First-principles data

Q: What does r²SCAN give for monoclinic AgPO3 (P21/c)?
A: The root-mean-square displacement of Ag along one axis at 0 K is 0.051 Å, the root-mean-square displacement of P along one axis at 0 K is 0.045 Å and the root-mean-square displacement of O along one axis at 0 K is 0.065 Å.

Q: What does r²SCAN give for orthorhombic CuSm2RbS4 (Cmcm)?
A: The root-mean-square displacement of Rb along one axis at 0 K is 0.050 Å, the root-mean-square displacement of Sm along one axis at 0 K is 0.035 Å, the root-mean-square displacement of Cu along one axis at 0 K is 0.052 Å and the root-mean-square displacement of S along one axis at 0 K is 0.052 Å.

Q: What does r²SCAN give for τ-Al3Ni20B6?
A: The root-mean-square displacement of Ni along one axis at 0 K is 0.038 Å, the root-mean-square displacement of Al along one axis at 0 K is 0.052 Å and the root-mean-square displacement of B along one axis at 0 K is 0.057 Å.

Q: What does r²SCAN give for Y2ScInS6 (R3)?
A: The root-mean-square displacement of Y along one axis at 0 K is 0.042 Å, the root-mean-square displacement of Sc along one axis at 0 K is 0.048 Å, the root-mean-square displacement of In along one axis at 0 K is 0.041 Å and the root-mean-square displacement of S along one axis at 0 K is 0.053 Å.

Task: estimate the r²SCAN result for langasite-type Ga2Ba3Ge4O14.
Answer: root-mean-square displacement of Ba along one axis at 0 K 0.036 Å, root-mean-square displacement of Ga along one axis at 0 K 0.038 Å, root-mean-square displacement of Ge along one axis at 0 K 0.035 Å and root-mean-square displacement of O along one axis at 0 K 0.058 Å

Task: estimate the r²SCAN result for La2MnZrS6 (P21/c).
Answer: root-mean-square displacement of La along one axis at 0 K 0.039 Å, root-mean-square displacement of Mn along one axis at 0 K 0.051 Å, root-mean-square displacement of Zr along one axis at 0 K 0.039 Å and root-mean-square displacement of S along one axis at 0 K 0.053 Å

Q: What does r²SCAN give for monoclinic YPb2SbO6 (C2/c)?
A: The root-mean-square displacement of Pb along one axis at 0 K is 0.036 Å, the root-mean-square displacement of Y along one axis at 0 K is 0.035 Å, the root-mean-square displacement of Sb along one axis at 0 K is 0.029 Å and the root-mean-square displacement of O along one axis at 0 K is 0.062 Å.

Q: What does r²SCAN+rVV10 give for tetragonal ZrBa2Se2S2 (I4/mmm)?
A: The root-mean-square displacement of Ba along one axis at 0 K is 0.043 Å, the root-mean-square displacement of Zr along one axis at 0 K is 0.038 Å, the root-mean-square displacement of Se along one axis at 0 K is 0.049 Å and the root-mean-square displacement of S along one axis at 0 K is 0.057 Å.

Q: What does r²SCAN+rVV10 give for triclinic AgCN4H4 (P-1)?
A: The root-mean-square displacement of Ag along one axis at 0 K is 0.053 Å, the root-mean-square displacement of C along one axis at 0 K is 0.068 Å, the root-mean-square displacement of N along one axis at 0 K is 0.074 Å and the root-mean-square displacement of H along one axis at 0 K is 0.137 Å.

Q: What does r²SCAN give for NaErSe2 (R-3m)?
A: The root-mean-square displacement of Na along one axis at 0 K is 0.073 Å, the root-mean-square displacement of Er along one axis at 0 K is 0.035 Å and the root-mean-square displacement of Se along one axis at 0 K is 0.042 Å.

Q: What does r²SCAN+rVV10 give for hexagonal Rb2S2 (P-62m)?
A: The root-mean-square displacement of Rb along one axis at 0 K is 0.055 Å and the root-mean-square displacement of S along one axis at 0 K is 0.065 Å.

Q: What does r²SCAN+U give for inverse spinel Ga2NiO4 (Imma)?
A: The root-mean-square displacement of Ni along one axis at 0 K is 0.037 Å, the root-mean-square displacement of Ga along one axis at 0 K is 0.035 Å and the root-mean-square displacement of O along one axis at 0 K is 0.050 Å.

Q: What does r²SCAN+U give for SrMoSbO6 (P-31c)?
A: The root-mean-square displacement of Sr along one axis at 0 K is 0.044 Å, the root-mean-square displacement of Mo along one axis at 0 K is 0.035 Å, the root-mean-square displacement of Sb along one axis at 0 K is 0.033 Å and the root-mean-square displacement of O along one axis at 0 K is 0.058 Å.

Q: What does r²SCAN+U give for monoclinic CuNi2P2O8 (P21/c)?
A: The root-mean-square displacement of Cu along one axis at 0 K is 0.042 Å, the root-mean-square displacement of Ni along one axis at 0 K is 0.041 Å, the root-mean-square displacement of P along one axis at 0 K is 0.038 Å and the root-mean-square displacement of O along one axis at 0 K is 0.054 Å.

Q: What does r²SCAN give for BN (F-43m)?
A: The root-mean-square displacement of B along one axis at 0 K is 0.044 Å and the root-mean-square displacement of N along one axis at 0 K is 0.040 Å.

Task: estimate the r²SCAN result for monoclinic CuBiO3 (P21/c).
Answer: root-mean-square displacement of Bi along one axis at 0 K 0.033 Å, root-mean-square displacement of Cu along one axis at 0 K 0.039 Å and root-mean-square displacement of O along one axis at 0 K 0.059 Å

Q: What does r²SCAN give for SrScO(BO3) (Pnma)?
A: The root-mean-square displacement of Sr along one axis at 0 K is 0.039 Å, the root-mean-square displacement of Sc along one axis at 0 K is 0.042 Å, the root-mean-square displacement of B along one axis at 0 K is 0.052 Å and the root-mean-square displacement of O along one axis at 0 K is 0.057 Å.

Q: What does r²SCAN give for RbMgBO3 (P213)?
A: The root-mean-square displacement of Rb along one axis at 0 K is 0.048 Å, the root-mean-square displacement of Mg along one axis at 0 K is 0.053 Å, the root-mean-square displacement of B along one axis at 0 K is 0.055 Å and the root-mean-square displacement of O along one axis at 0 K is 0.062 Å.

Q: What does r²SCAN give for tetragonal ordered Sr0.8Ca0.2F2 (I4/m)?
A: The root-mean-square displacement of Sr along one axis at 0 K is 0.039 Å, the root-mean-square displacement of Ca along one axis at 0 K is 0.048 Å and the root-mean-square displacement of F along one axis at 0 K is 0.063 Å.

Task: estimate the r²SCAN result for Zn2PdO4 (Imma).
Answer: root-mean-square displacement of Zn along one axis at 0 K 0.042 Å, root-mean-square displacement of Pd along one axis at 0 K 0.029 Å and root-mean-square displacement of O along one axis at 0 K 0.052 Å

Q: What does r²SCAN+rVV10 give for hexagonal ZrSe2 (P63mc)?
A: The root-mean-square displacement of Zr along one axis at 0 K is 0.041 Å and the root-mean-square displacement of Se along one axis at 0 K is 0.041 Å.

Task: estimate the r²SCAN result for 2H-AlP.
Answer: root-mean-square displacement of Al along one axis at 0 K 0.051 Å and root-mean-square displacement of P along one axis at 0 K 0.048 Å

Q: What does r²SCAN+rVV10 give for orthorhombic UO4H2 (Cmce)?
A: The root-mean-square displacement of U along one axis at 0 K is 0.028 Å, the root-mean-square displacement of O along one axis at 0 K is 0.062 Å and the root-mean-square displacement of H along one axis at 0 K is 0.130 Å.

Task: estimate the r²SCAN result for spinel ZnIn2O4 (Fd-3m).
Answer: root-mean-square displacement of Zn along one axis at 0 K 0.042 Å, root-mean-square displacement of In along one axis at 0 K 0.033 Å and root-mean-square displacement of O along one axis at 0 K 0.053 Å